Calculated properties

With v2-sregTM, we obtain for LiS₈ (Cm, No. 8) (at 3 GPa) an average DOS within approximately ±0.2 eV of the Fermi level of 0.199 states/eV per atom. With mBEEF, we obtain for Rh₂SrBaO₆ (P3m1, No. 156) an average DOS within approximately ±0.2 eV of the Fermi level of 0.603 states/eV per atom. Calculations on BaRhCoSnSi (Imm2) with DFT (PBEsol) yield an average DOS within approximately ±0.2 eV of the Fermi level of 0.364 states/eV per atom. With HSE06+D3(BJ), we obtain for 1T-HfTe2 (P-3m1) an average DOS within approximately ±0.2 eV of the Fermi level of 0.084 states/eV per atom. With HISS, we obtain for PbSnCa₂AsP (P4mm, No. 99) ((001)-plane biaxial strain: +3%) an average DOS within approximately ±0.2 eV of the Fermi level of 0.212 states/eV per atom, a strain energy Es of 17.43 meV/atom and a ⟨σ∥⟩ (tension positive) of 3.145 GPa. With r2SCAN meta-GGA, we obtain for Ca2PdIr3Ge2P2 (C2) an average DOS within approximately ±0.2 eV of the Fermi level of 0.439 states/eV per atom. Calculations on Nb₃S₅Se (P3m1, No. 156) with TM yield an average DOS within approximately ±0.2 eV of the Fermi level of 0.939 states/eV per atom. With DFT (PBEsol), we obtain for Co₂Fe₂Mn₃ (R3m, No. 160) (+1% biaxial strain parallel to (0001), zero out-of-plane strain) an average DOS within approximately ±0.2 eV of the Fermi level of 1.521 states/eV per atom, a strain energy Es of 4.730 meV/atom and a ⟨σ∥⟩ (tension positive) of 7.296 GPa. Calculations on ZnHgCaSi₂ (I4̄m2, No. 119) with DFT (PBEsol) yield an average DOS within approximately ±0.2 eV of the Fermi level of 0.185 states/eV per atom. With SG4, we obtain for Pt₃PdSc₄ (R3̄m, No. 166) (keeping the Sc₄PdNi₃ lattice) an average DOS within approximately ±0.2 eV of the Fermi level of 0.618 states/eV per atom. Calculations on GeSc₂Se₂Te₂ (R3̄m, No. 166) with rSCAN yield an average DOS within approximately ±0.2 eV of the Fermi level of 0.730 states/eV per atom. With GAM, we obtain for scandium monotelluride (ScTe) (P6₃/mmc, No. 194) ((0001)-plane biaxial strain: -1%) an average DOS within approximately ±0.2 eV of the Fermi level of 0.623 states/eV per atom, a strain energy Es of 0.826 meV/atom and a ⟨σ∥⟩ (tension positive) of -0.447 GPa. With SCAN, we obtain for W₂NbCN₂ (Amm2, No. 38) an average DOS within approximately ±0.2 eV of the Fermi level of 0.307 states/eV per atom. Calculations on W2RuB2 (P4/mbm) with MS-B86bl yield an average DOS within approximately ±0.2 eV of the Fermi level of 0.616 states/eV per atom. With DFT-LDA, we obtain for Mo5Ru3Ni2 (Cm) (at 5 GPa) an average DOS within approximately ±0.2 eV of the Fermi level of 0.942 states/eV per atom. With SCAN, we obtain for Nb4Ru5Al (P4/mmm) an average DOS within approximately ±0.2 eV of the Fermi level of 0.835 states/eV per atom. With r2SCAN+rVV10, we obtain for SnGeSe₃ (P3̄1m, No. 162) an average DOS within approximately ±0.2 eV of the Fermi level of 0.406 states/eV per atom, a Hill-averaged shear modulus GH of 14.04 GPa, an E_VRH of 36.60 GPa, a second-order elastic constant C11 of 76.26 GPa, a second-order elastic constant C12 of 31.46 GPa and a second-order elastic constant C13 of 14.68 GPa. Calculations on NiRu₂Mo (P4/mmm, No. 123) (keeping the NbRu₂Ni lattice) with WC yield an average DOS within approximately ±0.2 eV of the Fermi level of 0.769 states/eV per atom, a mean magnitude of the group velocity on the Fermi surface of 4.054 10⁵ m/s and a largest local spin magnetic moment μ_spin of 0.000 Bohr magnetons. Calculations on YZn2Ga (Cmcm) with mBEEF yield an average DOS within approximately ±0.2 eV of the Fermi level of 0.283 states/eV per atom. Calculations on AgPtLa₂Mg₄ (Amm2, No. 38) with HSE06 hybrid DFT yield an average DOS within approximately ±0.2 eV of the Fermi level of 0.469 states/eV per atom, a Hill-averaged shear modulus GH of 25.69 GPa, an E_VRH of 66.46 GPa, a νH of 0.293, a polycrystalline P-wave velocity of 3.909 km/s and a S-wave velocity of the polycrystalline material of 2.114 km/s. Calculations on ScBa₃O (Pm3̄m, No. 221) with HSE06 hybrid DFT yield an average DOS within approximately ±0.2 eV of the Fermi level of 0.974 states/eV per atom. Calculations on BaPt2P (I41/amd) with HSE06 hybrid DFT yield an average DOS within approximately ±0.2 eV of the Fermi level of 0.231 states/eV per atom, a Hill-averaged shear modulus GH of 22.34 GPa, an E_VRH of 61.95 GPa, a second-order elastic constant C11 of 148.2 GPa, a second-order elastic constant C12 of 32.38 GPa and a second-order elastic constant C13 of 68.51 GPa. With DFT-LDA, we obtain for Al₃Ru₂ (I4/mmm, No. 139) (remark: doubtful: the average over energy may be far from the value at the Fermi level itself, and can even change the other way) an average DOS within approximately ±0.2 eV of the Fermi level of 0.263 states/eV per atom. Calculations on Mg₅Ti₂ (R3̄m, No. 166) (keeping the Ti₂Al₅ lattice) with DFT (PBEsol) yield an average DOS within approximately ±0.2 eV of the Fermi level of 0.572 states/eV per atom.